First-principles data

| formula | space group | theory | volume [A^3/atom] |
|---|---|---|---|
| arsenic(V) chloride | #59 | r2SCAN+D4 | 28.6 |
| Mn3GaAs2 | #63 | DFT (r2SCAN) | 16.5 |
| Li2BaZnAs2 | #12 | DFT-PBE | 22.2 |
| Sr3BiMnF5 | #129 | DFT (r2SCAN) | 18.9 |
| TaOsIr2 | #123 | DFT-PBE | 15.1 |
| LiEuGaS3 | Cmcm | DFT (r2SCAN) | 20.4 |
| SrCu2Cl6 | #2 | r2SCAN+rVV10 | 25.1 |
| Tl3BaCl5 | #139 | DFT (r2SCAN) | 30.4 |